First-principles data

formula & theory & remark & SD of the minimum one-step O$_2$ hopping barrier across sites bordering voids (charge state 0) [eV] \\
\hline
molecular O$_2$ at an interstitial site in a-Ga-Zn-O (Ga:Zn atomic ratio 2:1) & DFT-r2SCAN & a learned potential made the glass; not checked against measurements; it may sooner change its charge at most sites; a lower hop is often missed; one hop doesn't show how mobile it is & 0.95 \\